DFT-LDA gives the perovskite modification of LaScO<sub>3</sub> ((111) film at 0% biaxial strain, space group P21/c, pseudocubic axes a ≤ b ≤ c, single domain at 0 K and fixed strain) (remark: not checked against measurements; functionals give different space groups) a through-thickness large-signal dielectric constant κ for a ±1 MV/cm field swing of 29.5, an induced OOP polarization at a bias field of 1 MV/cm of 2.52 μC/cm2 and an energy stored per unit volume at a through-thickness field of 1 MV/cm of 1.26 J/cm³.
PBEsol + Boltzmann transport with a constant mean free path gives BaPtSn3 in I4mm (r2SCAN structure) (remark: the same calculation in r2SCAN missed its lab check) an ordinary Hall coefficient R<sub>0</sub> at 295 K in a weak field parallel to a (negative for electron-like carriers) of 0.911 ×10⁻¹⁰ m³/C, a low-field ordinary Hall coeff. (295 K, B ∥ c, n-type negative) of 6.90 ×10⁻¹⁰ m³/C and an orientationally averaged weak-field ordinary Hall coefficient at 295 K of 2.91 ×10⁻¹⁰ m³/C.
transition-state theory on ωB97M-V//PBE0-D3(BJ) predicts that the gas-phase reaction W(NtBu)2(NMe2)2 + H2O → W(NtBu)2(NMe2)(OH) + HNMe2 (remark: not checked against measurements; the barrier from the reactants' complex may be much higher) has a log10(k<sub>obs</sub>/s⁻¹) under pseudo-first-order conditions, 100 Pa co-reactant, 200 °C of -1.8, a log10(k<sub>obs</sub>/s⁻¹) under pseudo-first-order conditions, 100 Pa co-reactant, 300 °C of -1.2 and a log10(k<sub>obs</sub>/s⁻¹) under pseudo-first-order conditions, 100 Pa co-reactant, 400 °C of -0.8.
rev-vdW-DF2 predicts that acetic acid adsorbed on clean Ta(110) (coverage 0.81 per nm², intact) (remark: at best metastable, as a reacted form is lower in r2SCAN+rVV10) has a shortest O_ads–Ta_surf bond distance of 2.13 angstrom.
LAK on r2SCAN geometries gives a Ga atom (neighbours O at 1.82, 1.85, 1.88 and 1.88 Å; nearest metal Ga at 2.87 Å; 4.81 Å from the defect) at interstitial H (charge 0; as a hydroxyl; nearest metals Ga at 2.1 Å, Ga at 2.4 Å, Ga at 2.6 Å, Ga at 2.9 Å and Ga at 3.4 Å) in glassy Ga<sub>2</sub>O<sub>3</sub> (remark: a learned potential made the glass; this form is never the stable one in HSE06) an integrated s spin density within the atom's PAW sphere of 0.002 electrons, a p-electron spin moment of the atom within its PAW sphere of 0.003 electrons and a d-orbital spin population in the atom's PAW sphere of 0.002 electrons.
DFT (PBEsol) gives cobalt-doped Hf<sub>0.5</sub>Zr<sub>0.5</sub>O<sub>2</sub>, monoclinic P21/c polymorph, 3.12% cation-site substitution, 1.56% of O sites vacant as compensation (stress-free, one quasi-random Zr16Hf15CoO63 cell) an ε<sub>r</sub>^S (static, mean) of 19.2, a smallest principal component of the clamped static dielectric tensor of 16.0, an intermediate principal static dielectric constant (strain-clamped) of 20.1 and a greatest principal value of the static relative permittivity tensor at zero strain change of 21.6.
r2SCAN meta-GGA gives Na on the Hf site (Na<sub>Hf</sub>) in monoclinic hafnium oxide in P2<sub>1</sub>/c, no. 14 (net spin 1 μB at charge 0 and 0 μB at charge -1, in a metastable form at charge -1) (remark: one vibration describes it poorly; from an extrapolated curve; such values missed their lab check) a dimensionless Huang–Rhys coupling constant S for the defect relaxing in charge state 0 from its charge -1 geometry of 43.
harmonic transition-state theory on optB88-vdW//rev-vdW-DF2 predicts that the reaction Rh(C2H4)* → Rh* + C2H4* on Si-terminated MnP-type RhSi(011) (axes b < a < c) (remark: the same calculation in rev-vdW-DF2 missed its lab check on barriers) has a log₁₀ of the forward rate constant k<sub>f</sub> (s⁻¹) at 200 °C of -0.6, a log₁₀ of the forward rate constant k<sub>f</sub> (s⁻¹) at 300 °C of 1.6, a log₁₀ of the forward rate constant k<sub>f</sub> (s⁻¹) at 400 °C of 3.2 and a log10 of the site-normalized backward rate constant in s⁻¹ at unit coverages, 300 °C of 6.5.
r2SCAN meta-GGA predicts that an O atom (bonded to 2 Ga and 1 Zn; 2.57 Å from the defect) at an O vacancy (charge +2; the missing O was bonded to 2 Ga and 1 Zn; nearest metals Zn at 2.2 Å, Ga at 2.3 Å, Ga at 2.6 Å, Zn at 3.3 Å and Zn at 3.5 Å) in amorphous In-Ga-Zn oxide (In:Ga:Zn = 1:2:1) (remark: not checked against measurements; a learned potential made the glass; without the cell's charged background, about 0.2 eV higher per unit of positive charge; with the core hole its sign may differ) has an O 1s XPS binding energy shift (initial-state approximation) referenced to the mean of all O sites in the defect-free film of 0.26 eV and an initial-state O 1s core-level binding energy shift relative to the same atom in the defect-free structure of 0.72 eV.
DFT-LDA gives polar orthorhombic (Pca21) Hf0.5Zr0.5O2 with Gd on 6.25% of the cation sites and compensating vacancies on 1.56% of the O sites ((111) film at -1% biaxial strain, one quasi-random Hf15Zr15Gd2O63 cell) (remark: not checked against measurements) an a-axis lattice constant of 5.184 angstrom, a lattice constant b of 5.000 angstrom and a c-axis lattice constant of 5.038 angstrom.
transition-state theory on optB88-vdW//r2SCAN+rVV10 gives the reaction [C8H10N]* + Hf(NMe2)4 → NMe2* + [C8H10N]Hf(NMe2)3* (Hf(NMe2)4 = tetrakis(dimethylamido)hafnium) at a full inhibitor layer of N,N-dimethylaniline (bound by PhNMe2 → C8H10N* + ½ H2; 1.9 per nm²) on bare ruthenium(0001) (1.57 nm² cell, gas at 10 Pa) (remark: not checked against measurements; a structure isn't fully relaxed; from a constrained structure, not a true saddle; with estimated vibrations) a log10 of the rate constant from the adsorbed state in s⁻¹ at 250 °C of -32.7.
vdW-DF2 gives SiH2Cl2 adsorbed on bare cubic TaN(100), distorted (coverage 0.65 per nm², reacted: split into SiH2Cl (on Ta) and Cl (on Ta), 1 Si-Cl bond opened) (remark: the same calculation in r2SCAN+rVV10 missed its lab check; the thin slab distorts; the surface is metastable, as it has a lower form; other products may be lower) an adsorption energy with surface reaction, referenced to the gas-phase molecule (exothermic negative) of -2.60 eV.
LAK on r2SCAN geometries predicts that an O atom (bonded to 1 Ga and 3 Zn; 2.95 Å from the defect) at an O vacancy (charge 0; the missing O was bonded to 1 In, 1 Ga and 2 Zn; nearest metals Ga at 1.6 Å, In at 1.7 Å, Zn at 2.4 Å, Zn at 2.5 Å and Zn at 3.5 Å) in amorphous InGaZnO_x (In/Ga/Zn molar ratio 4/1/1) (remark: such values missed their lab check; a learned potential made the glass; the sign means little, as η is near 1) has a C_Q(¹⁷O) of 1.59 MHz.
r2SCAN meta-GGA predicts that an O atom (bonded to 3 Ga; 2.75 Å from the defect) (the lower in shift of 2 such) at an O vacancy holding one H (charge -1; as H on metal; the missing O was bonded to 3 Ga; nearest metals Ga at 1.6 Å, In at 1.8 Å, Ga at 2.1 Å, Ga at 3.1 Å and Ga at 3.4 Å) in amorphous indium gallium oxide with an atomic In:Ga ratio of 1:5 (remark: not checked against measurements; a learned potential made the glass; metals trap two of the electrons, and in HSE06 such forms are almost never as stable as charge +1; without the cell's charged background, about 0.2 eV higher per unit of positive charge; with the core hole its sign may differ) has an O 1s XPS binding energy shift (initial-state approximation) referenced to the mean of all O sites in the defect-free film of -0.21 eV and an initial-state O 1s core-level binding energy shift relative to the same atom in the defect-free structure of -0.32 eV.
r2SCAN+rVV10 gives antipolar orthorhombic (Pbca) Hf0.5Zr0.5O2 with Sc on 6.25% of the cation sites and compensating vacancies on 1.56% of the O sites (clamped to the polar phase's (111) plane at +3% biaxial strain, in its own lowest orientation, one quasi-random Hf15Zr15Sc2O63 cell) an average effective coordination number of Sc of 6.2, a mean interatomic distance from Sc to its bonded neighbors of 2.164 angstrom, an average effective coordination number of Hf of 6.7, a mean interatomic distance from Hf to its bonded neighbors of 2.149 angstrom, an average effective coordination number of Zr of 6.6 and a mean interatomic distance from Zr to its bonded neighbors of 2.162 angstrom.
r2SCAN-D4//ωB97X-D3(BJ) gives the gas-phase electron-impact dissociative ionization Ga(SiH<sub>3</sub>)<sub>2</sub> + e⁻ → SiH<sub>3</sub>⁺ + Ga(SiH<sub>3</sub>) + 2e⁻ (remark: not checked against measurements) a thermochemical reaction threshold ΔE(0 K) of 9.90 eV.